DFT results

Compound & Symmetry & Theory & Cell volume per atom [Å^3/atom] \\
\hline
Rh$_{3}$Te$_{4}$ & C2/m, No. 12 & r2SCAN & 22 \\